First-principles data

With PBE, we obtain for MnZrO$_3$ in #161 (remark: not the ground state) a net magnetic moment μ of 1.00 μ_B/atom.
With vdW-DF-C09, we obtain for In$_4$Ga$_3$As$_7$ in #160 (remark: doubtful: it includes the strain energy of another functional's geometry) an E$_{form}$ of -0.22 eV atom⁻¹.